Calculations on the reaction H2(g) + Cl* → H* + HCl(g) (exchange with a surface group; the molecule's H atom bonds to the surface group's Cl atom, and the rest of the molecule stays on the surface) at a surface In atom at the trench's edge on otherwise clean (001) surface of InAs in the β2(2×4) structure (H adsorbed on a neighbouring As atom, 2.96 nm² slab cell) with r²SCAN+rVV10 yield a d(H–Cl) at the TS (bond formed) of 1.54 Å, a R(H-H) in the transition-state geometry, bond broken of 1.02 Å, a R(In-Cl) in the transition-state geometry, bond broken of 3.68 Å and a lower bound on the imaginary vibrational wavenumber of the transition state of 129 1/cm. Calculations on the band of the Mo-O stretch of O bonded to Mo (the higher in wavenumber of 2 such; one mode per cell) at the reacting site after the step S-H* + MoO2Cl2 → S-MoO2Cl* + HCl on SH/H-terminated Ge(100)-(2×1) (one of each per dimer, all SH on the same side of the dimer row) (in-plane cell area of 1.3 nm²) with r²SCAN+rVV10 (remark: the product may have lower forms) yield a harmonic wavenumber of 1006 1/cm and a harmonic frequency with H replaced by D of 1006 1/cm. Calculations on a surface O atom (bonded to 2 Zn, and to Mo of the adsorbate; 0.1 Å above the adsorbate-free surface's top heavy atom; one of 2 alike) beside reacted MoO2Cl2 (split into ClMoO2 (on O and Zn) and Cl (on Zn)) on bare wurtzite ZnO(10-10) (coverage 0.75 per nm²) with r²SCAN ΔSCF on r²SCAN+rVV10 geometries (remark: its lab check passed, but had no case like this; other products may be lower) yield an EB(O 1s) (adsorbate-free surface E_vac = 0, calibrated to one experimental line) of 535.39 eV, an O 1s relative binding energy (substrate line set to zero) of -0.08 eV, an O 1s XPS shift due to initial-state effects, measured from the substrate's own peak of -0.05 eV and a final-state contribution to the O 1s core-level shift relative to the substrate peak of -0.03 eV. With hybrid DFT (HSE06), we obtain for Be on Ga's site in β-Ga2O3 [C2/m] (on the Ga site with 4 O neighbours at a mean 1.84 Å, net spin 2 μB at charge +1 and 1 μB at charge 0) (remark: the same atoms are lower as another defect; such values missed their lab check) an effective phonon energy ħΩ in charge state +1, along the +1/0 configuration coordinate of 35 meV, a structural relaxation energy of the q = 0 state from the atomic positions of the q = +1 state of 1.30 eV, a mean number of phonons emitted (Huang–Rhys factor) on relaxing in charge state 0 from the charge +1 geometry of 30, an effective phonon energy ħΩ in charge state 0, along the +1/0 configuration coordinate of 38 meV and an emission bandwidth at 0 K for electron capture by a center of charge +1 of 0.53 eV. With optB88-vdW on rev-vdW-DF2 geometries, we obtain for an ordered monolayer of the phosphonic acid C11H26NO3P (R-PO(OH)2 → RPO3H* + ½ H2, R = 11-aminoundecyl) on bare W(110) substrate (packing density 3.54 molecules/nm², 1 per supercell) (remark: not checked against measurements) a grafting energy per molecule from the vapour onto the ungrafted surface (favourable when negative) of -4.11 eV. Calculations on Cl-adsorbed Pd(100) (θ = 9.9 Cl/nm², initially adsorbate-free surface) (surface area of 1.21 nm² per cell) with r²SCAN+rVV10 (remark: from a provisional projection; its electronic state is in doubt; r2SCAN+rVV10's magnetism here may be an artefact) yield an avg. ICOHP (Pd–Pd back bonds, intact), before modification, surface Pd binding 2 added Cl of -0.94 eV and an avg. ICOHP (Pd–Pd back bonds, intact), after modification, surface Pd bound to 2 added Cl of -0.81 eV. Calculations on a Ga atom (bonded to 4 O; 3.73 Å from the defect) at an O vacancy holding one H (charge +1; as H on metal; the missing O was bonded to 1 Ga and 3 Zn; nearest metals Ga at 1.7 Å, Zn at 2.0 Å, Zn at 2.1 Å, Zn at 2.6 Å and Zn at 3.4 Å) in amorphous mixed oxide of indium, gallium and zinc in the atomic proportions 1:3:6 with DFT (r2SCAN) (remark: such values missed their lab check; a learned potential made the glass) yield a gallium-71 quadrupolar coupling C_Q of 19.4 MHz and a η (EFG) of 0.73. Calculations on Pd replacing Ru (Pd_Ru) in Al3Ru2 [I4/mmm, No. 139] (element-rich limits at μi = μi(pure element) or where a vacancy formation energy reaches zero, other compounds neglected) with optB86b-vdW on r²SCAN geometries (remark: not checked against measurements) yield a defect formation energy of dissolved Pd, Ru-rich chemical potentials, bulk Pd reference of -0.39 eV and a defect formation energy of dissolved Pd, Al-rich chemical potentials, bulk Pd reference of -2.06 eV. Calculations on Hf on Ga's site in zinc-blende GaP [F-43m] (charge -1, spin 1, about C3v symmetry, nucleus: Ga with 4 P at 2.35 to 2.36 Å, 7.73 Å from the atom with the most spin, mean of 6 alike) with PBEsol on HSE06 geometries (remark: rough, as it's sensitive to the k-mesh; the isotropic part lacks core polarization) yield an isotropic hyperfine parameter a(⁶⁹Ga) of 9.76 MHz and a Ga-69 dipolar hyperfine constant A_dip (A∥ = A_iso + 2A_dip) of 0.38 MHz. Calculations on the band of the rock of NH2 bonded to two Hf (3 modes per cell) at the reacting site before the step N-H* + HfCl4 → N-HfCl3* + HCl on aminated monoclinic-phase HfO2(001) surface with 3.8 nm⁻² bridging NH2 plus 3.8 nm⁻² bridging OH (in-plane cell area of 1.1 nm²) with r²SCAN+rVV10 (remark: such values missed their lab check in r2SCAN+rVV10) yield a mean harmonic wavenumber weighted by IR intensity of 582 1/cm and a harmonic frequency with H replaced by D of 462 1/cm. Calculations on an N atom (in F4H3N2W; bonded to 2 H, N and W) of the adsorbed product of the step O-WF5* + N2H4 → O-WF4(NHNH2)* + HF (earlier: WF6 binds at O-H and loses F as HF) on α-cristobalite SiO2(101) with 4.9 Q³ silanols/nm² (areal coverage of 0.61 per square nanometer) with r²SCAN+rVV10 (remark: the product may have lower forms) yield a min. N-H bond distance of 1.01 Å, a longest N-H bond distance of 1.02 Å, a bond distance R(N–N) of 1.39 Å, a d(N–W) of 2.17 Å and a height z (z = 0 at the top heavy atom of the adsorbate-free surface) of 1.8 Å. Calculations on the complex formed by O replacing C and Ti replacing Si (O_C–Ti_Si) in 4H-SiC [P63mc, No. 186] (lowest-energy structure taken separately for each charge) with DD-r²SCAN (remark: not checked against measurements) yield a lowest eigenvalue of the elastic dipole tensor in charge state +1, with the Fermi level at the VBM (positive for lattice expansion) of -4.2 eV, an elastic dipole tensor, middle principal component, q = +1, EF at VBM, positive if the defect expands the lattice of 8.3 eV and a highest elastic dipole principal value for the defect with charge +1, Fermi level at the top of the valence band (expansion positive) of 13.0 eV.